First-principles data

rhombohedral Sr2AsI (R-3m) / HSE06 / volume: 36.3 Å³ per atom
hexagonal CuCaSb (P63/mmc), substitutional Bi impurity at the Ca site, 1/8 substitution / mBEEF (remark: doubtful: it includes the strain energy of another functional's geometry) / energy of substitution: 3.30 eV
monoclinic CrCaF5 (C2/m), substitutional Mn impurity at the Cr site (site 1 of 2), 1/4 substitution / WC / M_tot per cell: 1 μ_B / largest on-site spin moment: 3.592 μ_B
hexagonal GaRuMg2 (P63/mmc), (10-10) surface, 11.2-Å-thick slab / PBEsol / DOS within ~0.2 eV of E_F: 0.661 states/eV per atom
SnHgCa, (10-10) slab, thickness t ≈ 8 Å / PBEsol+D3(BJ) / DOS within ~0.2 eV of E_F: 0.644 states/eV per atom
rhombohedral Al2Bi2BaO7 (R32), substitutional Cd impurity at the Al site, x_Cd = 25% / r2SCAN+SOC / M_tot per cell: 0.995 μ_B / largest on-site spin moment: 0.316 μ_B / largest magnitude of the atomic orbital moment μ_L: 0.002 μ_B
SrCaPt6Ga4 (P6/mmm) / HSE12+SOC / calculated band gap: 0.00 eV
triclinic Cd2Rb2OSe2 (P-1) / DSH / calculated band gap: 3.05 eV
Sr2MnTeO6 (I4/m) / r2SCAN+rVV10 (remark: not the ground state) / largest on-site spin moment: 4.291 μ_B
Nb2VRh (P42/mmc), Zr substituting for V, 1 in 8 / HSE06 / DOS within ~0.4 eV of E_F: 0.566 states/eV per atom
monoclinic Pt2W2NbSi6 (Cm) / HSE12s / calculated band gap: 0.00 eV
tetragonal AuCo2Se4 (I41/amd), substitutional Te impurity at the Se site, 1/16 substitution / r2SCAN / DOS within ~0.4 eV of E_F: 0.401 states/eV per atom
orthorhombic GaInSr2O5 (Ima2) / PBEsol / volume: 14.5 Å³ per atom
Hf2Cr3Mn (R-3m), Zr substituting for Hf, 1 in 8 / HSE06 / DOS within ~0.4 eV of E_F: 0.429 states/eV per atom
monoclinic Zn4Mg2S3Se3 (Cm) / vdW-DF3-opt2 / calculated largest gap near E_F: 1.617 eV / calculated HOMO-LUMO gap: 1.617 eV
tetragonal RhFeTi4 (P4/mmm), (101) surface, 11.4-Å-thick slab / HSE06 / vacuum work function: 3.28 eV